Calculated properties

SiH₄ adsorbed on Mo(110) already carrying 2.7 N(CH₃)₂ adsorbates per square nanometre, 1.12 nm² of surface per periodic cell | rev-vdW-DF2 (remark: an adsorbed state may be short-lived; it may split as it lands) | work function change upon adsorption, ΔΦ: 0.00 eV
Al(N(CH3)2)Cp adsorbed on Al-terminated Ni2Al3(10-11) | rev-vdW-DF2 | work function change upon adsorption at one adsorbate per 1.21 nm²: -0.34 eV | highest harmonic vibrational frequency of the adsorbate: 3070 cm-1
Pt(MeCp)Me3 on bare Al(111), associative (non-dissociative) adsorption at 0.91 nm⁻² | r2SCAN+rVV10 (remark: at best metastable, as a reacted form is lower in r2SCAN+rVV10) | adsorption-induced work function change: -0.11 eV